First-principles data

Within r²SCAN+rVV10, an orthorhombic GeS (100)/rhombohedral RbSmO2 (10-11) stack is found to have a work of separation per unit area of 0.456 J/m², a d_min (film–substrate) of 1.82 Å and a dipole-induced potential shift at the interface of 2.74 eV. a hexagonal PbI2 (0001) [4H polytype]/rhombohedral RbPrSe2 (0001) stack was studied in r²SCAN+rVV10, where its work of separation per unit area equals 0.177 J/m², its d_min (film–substrate) equals 3.81 Å and its dipole-induced potential shift at the interface equals 1.17 eV. a fcc Pt (111)/cubic LaRu2 (111) stack was studied in r²SCAN+rVV10, where its work of separation per unit area equals 3.64 J/m², its d_min (film–substrate) equals 2.66 Å and its contact potential difference equals 2.90 eV. a Pt (001) coating on tetragonal zirconia-structured ZrO2 (101) was studied in r²SCAN+rVV10 (remark: this method failed a lab check: a work of adhesion's change between two substrates), where its interface separation energy equals 1.39 J/m², its adhesion work (no more than twice the surface energy of the metal) equals 1.39 J/m² and its contact angle θ equals 116 degrees. Within r²SCAN+rVV10, a tetragonal ZrO2 (001)/rhombohedral GeSb2Te4 (0001) stack, fit 2 is found to have a work of separation per unit area of 0.319 J/m², a d_min (film–substrate) of 3.26 Å and a dipole-induced potential shift at the interface of 0.130 eV. a tetragonal TaMoN (001)/hexagonal CdS (11-20) stack was studied in r²SCAN+rVV10 (remark: this method failed a lab check: work of separation), where its work of separation per unit area equals 0.890 J/m². Within r²SCAN+rVV10, a cubic YP (100)/rhombohedral SrCN2 (01-12) stack (remark: this method failed a lab check: work of separation) is found to have a work of separation per unit area of 1.02 J/m². Within r²SCAN+rVV10, a cubic GaSb (110)/monoclinic CuNbO3 (110) stack is found to have a work of separation per unit area of 0.728 J/m², a d_min (film–substrate) of 1.92 Å and a dipole-induced potential shift at the interface of -0.684 eV. a tetragonal V8N (100)/fcc Cu (110) stack was studied in r²SCAN+rVV10, where its work of separation per unit area equals 4.17 J/m², its d_min (film–substrate) equals 2.42 Å and its contact potential difference equals 0.151 eV. Within r²SCAN+rVV10, a fcc Cu (100)/cubic KNiF3 (100) stack (remark: this method failed a lab check: work of separation) is found to have a work of separation per unit area of 1.10 J/m². Within r²SCAN+rVV10, a tetragonal Ti5Si4 (001)/cubic Mo3Ga (100) stack is found to have a work of separation per unit area of 4.86 J/m², a d_min (film–substrate) of 2.47 Å and a contact potential difference of 0.462 eV. Within r²SCAN+rVV10, F-43m YNiSb(100) on P4mm BaTiO3(100) is found to have a work of separation per unit area of 1.65 J/m², a d_min (film–substrate) of 1.79 Å and a dipole-induced potential shift at the interface of -0.347 eV. I4/mmm TiAl3(001) on Fm-3m Ir(100) was studied in r²SCAN+rVV10, where its work of separation per unit area equals 6.96 J/m², its d_min (film–substrate) equals 2.62 Å and its contact potential difference equals -1.37 eV. a monoclinic Nb2Se3 (10-1)/cubic Ir (111) stack was studied in r²SCAN+rVV10, where its work of separation per unit area equals 1.67 J/m², its d_min (film–substrate) equals 2.44 Å and its contact potential difference equals -0.788 eV. Within r²SCAN+rVV10, a Ni (111) coating on TaN-terminated ε-TaN-structured TaN (11−21) is found to have an interface separation energy of 3.38 J/m², an adhesion work (no more than twice the surface energy of the metal) of 3.38 J/m², a contact angle θ of 68.3 degrees and an equilibrium interface separation d_eq of 1.93 Å. a cubic YMg (110)/SiC (110) (F-43m) stack was studied in r²SCAN+rVV10 (remark: this method failed a lab check: work of separation), where its work of separation per unit area equals 3.32 J/m². a rhombohedral Sb2Te3 (0001)/trigonal SrZn2As2 (0001) stack was studied in r²SCAN+rVV10, where its work of separation per unit area equals 0.488 J/m², its d_min (film–substrate) equals 2.85 Å and its dipole-induced potential shift at the interface equals -0.555 eV. Within r²SCAN+rVV10, a hexagonal Mg (0001)/tetragonal FePt (101) stack is found to have a work of separation per unit area of 2.70 J/m², a d_min (film–substrate) of 2.54 Å and a contact potential difference of -0.955 eV. Within r²SCAN+rVV10, R-3m KTbS2(10-11) on Fd-3m Si(100) is found to have a work of separation per unit area of 1.06 J/m², a d_min (film–substrate) of 2.21 Å and a dipole-induced potential shift at the interface of -2.05 eV. Within r²SCAN+rVV10, a ZrSi2-type HfGe2 (010)/orthorhombic MgTi2O5 (001) stack (remark: this method failed a lab check: work of separation) is found to have a work of separation per unit area of 1.64 J/m². a hexagonal Re (10-10)/tetragonal Bi2O2Se (112) stack was studied in r²SCAN+rVV10 (remark: this method failed a lab check: work of separation), where its work of separation per unit area equals 2.13 J/m². a hexagonal NdGa2 (10-11)/fcc Au (110) stack was studied in r²SCAN+rVV10, where its work of separation per unit area equals 2.66 J/m², its d_min (film–substrate) equals 2.48 Å and its contact potential difference equals -1.14 eV. P63/mmc MnTe(0001) on F-43m ZnSe(111)A was studied in r²SCAN+rVV10, where its work of separation per unit area equals 1.24 J/m², its d_min (film–substrate) equals 2.55 Å and its dipole-induced potential shift at the interface equals 0.801 eV. Within r²SCAN+rVV10, a rhombohedral TlBiTe2 (0001)/rhombohedral CaGa2As2 (10-14) stack is found to have a work of separation per unit area of 0.381 J/m², a d_min (film–substrate) of 2.94 Å and a dipole-induced potential shift at the interface of -0.256 eV.